DFT results

At the DFT-r2SCAN level, an O atom (neighbours Ga at 1.88 Å (which has 4 O), Zn at 1.99 Å (4 O), Zn at 2.11 Å (4 O), In at 2.26 Å (5 O); 1.75 Å from the defect) at an O vacancy (charge +2; the missing O was bonded to 1 In and 2 Zn; nearest metals In at 2.2 Å, Zn at 2.4 Å, Zn at 2.5 Å, Ga at 2.7 Å and Ga at 2.8 Å) in amorphous InGaZnO4 (remark: not checked against measurements; a learned potential made the glass; without the cell's charged background, about 0.2 eV higher per unit of positive charge; with the core hole its sign may differ) shows an initial-state O 1s binding-energy shift (relative to its element's mean in the defect-free film) of 0.88 eV and an initial-state O 1s binding-energy shift (relative to the same atom without the defect) of 0.66 eV.

At the DFT-HSE06 level, Mg-Zr co-doped wurtzite Al0.75Sc0.25N with 2.08% Mg and 2.08% Zr on the cation sites (stress-free, one quasi-random Al34Sc12ZrMgN48 cell, single domain) (remark: not checked against measurements) shows a piezoelectric constant e33 of 2.28 C/m², a piezoelectric constant e31 of -0.70 C/m², a piezoelectric constant e15 of -0.27 C/m² and a piezoelectric constant e31,f of a clamped film of -1.93 C/m².